First-principles data

formula  symmetry  system  method  enthalpy of formation [eV per atom]  lab value
UPSe  #129  -  DFT (PBE)  -1.0  -
La₂BrCl₂  #12  -  HSEsol  -2.0  -
TlPd₃O₄  #225  -  DFT (PBE)  -0.6  -
BaBiO₂I  #63  -  r²SCAN+rVV10  -2.1  -
La₂GeICl  #160  -  r²SCAN+D4  -1.8  -
Co₂WCl₇  #13  -  r²SCAN+U  -1.1  -
RbPoF₅  #46  -  r2SCAN meta-GGA  -2.6  -
Na₄GeO₄  #2  -  r2SCAN meta-GGA  -1.9  -
RbFeTe₂  #15  -  r²SCAN+rVV10  -0.6  -
PbUTe₂O₈  #14  -  r²SCAN+rVV10  -1.9  -
L12 HfRh₃  -  ISPIN = 1  r2SCAN meta-GGA  -0.8  -
ilmenite-type ZnTiO3  R-3  -  r2SCAN meta-GGA  -2.7  formation enthalpy = -309.1 kcal/mol (298 K)
Ta₂As  #62  -  r2SCAN meta-GGA  -0.4  -
NaPO₃  #144  -  HSE06 hybrid DFT  -2.3  NaPO3 (phase not stated): formation enthalpy = -288.6 kcal/mol, or -2.503 eV/atom (298 K)
CsLi₂LaAs₂  #164  -  r2SCAN meta-GGA  -1.1  -
LiVCl₃  #182  -  r²SCAN+U  -1.8  -